interstitial O at the asymmetric 52.2° grain boundary (3 -4 0)/(2 -11 10) (Σ75) in bcc W, site ranked 61 of 117 from the most stable by a learned potential, 0.66 solute atoms per nm² by RPBE (remark: not checked against measurements) => segregation energy, E_seg = E(segregated) − E(most stable site in bulk W) -1.29 eV